## IrV2C [R3m]
r2SCAN+SOC results
volume: 11.4 Å3/atom

## NbKRb2O4 [I-42m]
TM results
volume: 23.2 Å3/atom

## Co2La2O3S2 [I4/mmm]
mBEEF results
remark: not the ground state
volume: 16.0 Å3/atom

## SnLaAg [I4/mmm]
SevenNet-0 (machine-learned potential) results
volume: 27.7 Å3/atom

## ordered GaAs0.5Sb0.5 [P-4m2], (001) biaxial strain, ε = +1.5%
DFT-PBEsol results
volume: 25.9 Å3/atom

## La2PtSe [P4/mmm]
r2SCAN+SOC results
volume: 28.2 Å3/atom

## Ga4Sr3 [Immm]
WC results
volume: 28.0 Å3/atom

## SnAuNi [I4/mmm]
DFT-HSE06 results
volume: 17.2 Å3/atom